First-principles data

Compound & Space group & Theory & Remark & Energy relative to the C2/m ordering with 48% unlike pairs [meV/atom] \\
\hline
N$_{7}$Sc$_{4}$Y$_{3}$ & Cm & LAK & doubtful: it includes the strain energy of another functional's geometry & 2.951 \\